Calculated properties

Ag3Ni3Mo2 [Pm] by DFT (PBEsol) => cell length a 4.769 Å, lattice parameter b 4.355 Å, length of lattice vector c 5.367 Å, mass density 10.31 g/cm^3, mean nearest-neighbor separation 2.529 Å, cell angle beta (conventional cell) 91.21 °
Hf2BiLiO6 [P4/mmm] by HSE06@PBE => computed bandgap energy 3.3 eV
alumina [R-3], +2% uniaxial strain along [0001], other dimensions held by rigid-ion Morse (force field) => E_strain 3.790 meV/atom, uniaxial tensile stress (negative in compression) 6.935 GPa
Pb2Cs2Cl3IBr2 [Pmm2], -1% biaxial strain in the (001) plane by DFT (PBE) => average electron effective mass 0.26 m0
MnLiAs [P4/nmm] by DFT (PBEsol) => Debye temperature from elastic wave velocities 342.1 K
copper thiophosphate [Pm] by r2SCAN meta-GGA => average DOS within approximately ±0.2 eV of the Fermi level 0.385 states/eV per atom
HfTi3O8 [Cm], -0.5% biaxial strain in the (100) plane by GFN1-xTB (tight binding) => average volume per atom 11 Å^3/atom
TaNbC2 [P-6], +2.4% biaxial strain in the (0001) plane, other dimensions held by PET-OMat-S (machine-learned potential) => E_strain 23.97 meV/atom, average in-plane stress (tensile positive) 12.56 GPa